Simulation summary

Formula & Space group & Method & Result & expt. \\
\hline
AlPO4 & I-43m & DD-RSH-CAM & computed band gap Eg 11.7 eV & AlPO4 (phase not stated): optical gap = 8.1 eV \\
InAlSnO5 (indium aluminum tin oxide) & Pnnm, orthorhombic & r2SCAN+rVV10 & ΔEf -2.3 eV atom⁻¹ & - \\
Sr2IrO4 (strontium iridium oxide) & I4_1/acd, tetragonal & r²SCAN & modulus of rigidity (G) 54 GPa; elastic modulus 143 GPa & - \\
WZn3As4 & P3m1 & r2SCAN+rVV10 & total magnetic moment per atom 0.0 Bohr magnetons per atom & - \\
AlV14N15 (aluminum vanadium nitride) & R-3m, rhombohedral & r²SCAN & bulk modulus K 350 GPa & - \\
Sr2MgAlN3 (strontium magnesium aluminum nitride) & C2/c, monoclinic & r²SCAN & V/N 15 Å³/atom & - \\
Li6Mg6GaAlP8 & F-43m & DD-r2SCANH with spin-orbit coupling & computed band gap Eg 2.8 eV & - \\
(01-15)-oriented intermetallic Mn3Fe surface & R-3m, rhombohedral & r²SCAN & surface energy 1.7 J/m2 & - \\